Calculated properties

Formula & Symmetry & System & Theory & Remark & Result \\
\hline
UBi2O6 & P-3m1 & +1% biaxial strain in the (0001) plane & mTASK & - & electron effective mass m* 3.37 m_e \\
auric chloride & P21/c & +2.25% biaxial strain in the (001) plane, other dimensions held & GW (G₀W₀@r2SCAN) & - & calculated band gap Eg 3.3 eV \\
CoPtAuAgSn4 & Cm & - & PBEsol & - & volume per atom 20 Å^3/atom \\
Hf3ZrPd4Ge4 & Pm & -1% biaxial strain in the (001) plane & PBE0 & - & strain energy Es 3.279 meV per atom; mean in-plane stress (negative in compression) -3.132 GPa \\
SiSeS & Pbcm & Pbcm order with 33% unlike pairs & rev-vdW-DF2 & doubtful: it relaxed to a cell whose proportions differ from the given one's by over 8% & E_f -0.6 eV per atom \\
Cu2AuAl & P4/mmm & - & r2SCAN & - & E_f -0.2 eV per atom \\
Sc3Cu2Cd & P4/mmm & - & PBEsol & - & E_f -0.3 eV per atom \\
ScZn5 & P6/mmm & - & PBEsol & - & mean density of states in a window of roughly ±0.2 eV centred on EF 0.367 states/eV per atom \\